First-principles data

## Zr3GeO (Cmcm)
DFT-HSE06 results
remark: doubtful: it includes the strain energy of another functional's geometry
formation energy: -1.6 eV per atom